crystal	symmetry	case	method	calculated energy band gap [eV]
Mo2S3Te	P3m1	under biaxial strain of -4.5% in the (0001) plane	GW (G₀W₀@LDA)	0.83